With r2SCAN+rVV10, we obtain for the etch step F2(g) → F (on a further Si and a further Si) + F (on a further Si), with the surface's Si-Si parted (the first reaction of F2 near the C-Si back bond of (*Si)CF3; once the site has reacted with 2 F2; C in place of the reacting Si atom) on Si(100)-(2×1):F with one F per dimer atom (cell area 1.18 nm²) (remark: the saddle may be that of another motion; so low a frequency is only rough) a lower bound on the transition state's imaginary frequency of 63 cm-1.
With ωB97M-V//ωB97X-D3(BJ), we obtain for the Ta(OH)⁻ + OH channel of dissociative attachment to Ta(OH)2 in the gas phase (remark: not checked against measurements; a ground state's spin is unsure) a thermochemical threshold energy at 0 K of 5.43 eV.
Calculations on the reaction Al(CH3CH(CH2)CH3)2(Me-amd)* → Al(CH3CH(CH2)CH3)(Me-amd)* + CH3CH(CH2)CH3* on Al/Rh-terminated RhAl(110) (Me-amd: N,N'-dimethylacetamidinate) with optB88-vdW//rev-vdW-DF2 (remark: the same calculation in rev-vdW-DF2 missed its lab check) yield an activation barrier from the adsorbed reactant of 0.39 eV and an energy of the transition state relative to the gas-phase reactant of -1.70 eV.
With harmonic transition-state theory on rev-vdW-DF2, we obtain for the reaction Ti(CH3CH(CH3)O)2* → Ti(CH3CH(CH3)O)(CH3C(CH3)O)* + H* on Al-terminated γ-TiAl(110) (remark: this method missed its lab check on barriers; the barrier may be too low, as DFT didn't follow the whole path) a log10 of the forward rate constant in s⁻¹ (200 °C) of 4.3, a log10 of the forward rate constant in s⁻¹ (300 °C) of 5.7, a log10 of the forward rate constant in s⁻¹ (400 °C) of 6.7 and a log10 of the backward rate constant in s⁻¹ (300 °C, per site at unit coverages) of 7.4.
With GGA-PBEsol, we obtain for the band of the Si-O stretch of OH bonded to Si (mixed with the motion of the slab's own bonds; the lower in wavenumber of 2 such; one mode per cell) at the reacting site after the step O-H* + HfCl4 → O-HfCl3* + HCl on α-cristobalite SiO2(101) with a single-silanol density of 4.9 nm⁻² (1.6 nm² surface cell) (remark: the product may have lower forms) a mean length of the stretching bonds of 1.643 Å.
With r2SCAN+rVV10, we obtain for the etch step *NH + HF(g) → F (on 1 Ti) + *NH-H (HF splitting its H-F bond; once the site has reacted with 1 HF) on unpassivated TiN(100) surface (1.16 nm² supercell) a Bader charge of the reacting Ti atom at the transition state of 1.90 e, a Bader charge of the reacting N atom at the transition state of -1.70 e, a Bader charge of the reacting F atom at the transition state of -0.75 e and a Bader charge of the reacting H atom at the transition state of 0.60 e.
Calculations on a neutral molybdenum vacancy defect in MoP (molybdenum monophosphide) (space group P-6m2, No. 187) (chemical potentials bounded by the elemental phases or spontaneous vacancy formation, competing compounds not considered) with optB86b-vdW on r2SCAN geometries (remark: not checked against measurements) yield a formation energy (Mo-rich) of 2.24 eV and a formation energy (P-rich) of 0.87 eV.
Calculations on silver in an interstitial position in wurtzite gallium mononitride (spin state with total moment 1 μB for defect charge +2 and 0 μB for defect charge +1) with HISS (remark: this method missed its lab check) yield a transition level above valence band (+2/+1) of 0.58 eV and a transition level below conduction band (+2/+1) of 3.48 eV.